{"formula": "C16H12Cl2HgN4O2", "sg": "P-1", "xc": "r2SCAN+rVV10", "magnitude of the Cl quadrupole coupling constant [MHz]": 37.4, "highest pure quadrupole resonance frequency of chlorine [MHz]": 18.9}
{"formula": "ScZrNi2Sn2", "sg": "No. 160", "xc": "DFT-r2SCAN", "mean ε2 over 800–2500 nm (interband only, no Drude term)": 8.8}
{"formula": "NaSnBr3", "sg": "Cmc21", "xc": "r2SCAN+rVV10", "valence-band density-of-states effective mass [m0]": 4.0, "valence-band effective DOS at room temperature [cm⁻³]": 2e+20, "energy spacing of the two uppermost valence bands [eV]": 0.53}
{"formula": "CsCuIn2Br8", "sg": "No. 148", "xc": "r2SCAN+rVV10", "average Bader charge of Cs [e]": 0.87, "average Bader charge of Cu [e]": 0.63, "average Bader charge of In [e]": 1.42, "average Bader charge of Br [e]": -0.54}
{"formula": "MgAu2Zn2", "sg": "No. 139", "xc": "DFT-r2SCAN", "volume [Å3/atom]": 17.4}
{"formula": "Fe(C4H4N8)(SCN)2·2H2O", "sg": "No. 2", "xc": "r2SCAN+rVV10", "average QTAIM atomic volume of Fe [Å3]": 7.9, "average QTAIM atomic volume of C [Å3]": 9.5, "average QTAIM atomic volume of O [Å3]": 16.3, "average QTAIM atomic volume of N [Å3]": 12.7, "average QTAIM atomic volume of H [Å3]": 3.5, "average QTAIM atomic volume of S [Å3]": 29.4}
{"formula": "Rb2KCeBr6", "sg": "P21/c", "xc": "r2SCAN+U", "formation energy [eV per atom]": -2.12}
{"formula": "Cs2RbI3", "sg": "No. 164", "xc": "r2SCAN+rVV10", "volume [Å3/atom]": 53.8}
{"formula": "AgCuCdSiSe4", "sg": "No. 82", "xc": "DFT-r2SCAN", "Ag 4d electron count per atom (filled states)": 9.9, "normalized first moment of the occupied Ag 4d projected density of states about the VBM [eV]": -3.55, "Cu 3d electron count per atom (filled states)": 9.8, "normalized first moment of the occupied Cu 3d projected density of states about the VBM [eV]": -1.53, "Cd 4d electron count per atom (filled states)": 10, "normalized first moment of the occupied Cd 4d projected density of states about the VBM [eV]": -8.88}
{"formula": "La2PdP2", "sg": "No. 194", "xc": "DFT-r2SCAN", "EFG tensor eigenvalue Vzz for La [×10²¹ V/m²]": -1.48, "lanthanum electric field gradient (EFG) asymmetry parameter": 0.00, "magnitude of the La quadrupole coupling constant [MHz]": 7.35, "highest pure quadrupole resonance frequency of lanthanum [MHz]": 1.58}
{"formula": "Ti2FeP", "sg": "P21/m", "xc": "DFT-r2SCAN", "Ti 3d electron count per atom (filled states)": 3.0, "normalized first moment of the occupied Ti 3d projected density of states about EF [eV]": -1.81, "Fe 3d electron count per atom (filled states)": 6.9, "normalized first moment of the occupied Fe 3d projected density of states about EF [eV]": -2.21, "P 3p electron count per atom (filled states)": 3.9, "normalized first moment of the occupied P 3p projected density of states about EF [eV]": -4.52}
{"formula": "Ca2CrVO7", "sg": "No. 8", "xc": "r2SCAN+U", "second-order elastic constant C44 [GPa]": 39.3, "second-order elastic constant C55 [GPa]": 45.0, "second-order elastic constant C66 [GPa]": 30.1, "second-order elastic constant C15 [GPa]": -7.6, "second-order elastic constant C25 [GPa]": 21.8, "second-order elastic constant C35 [GPa]": 5.2}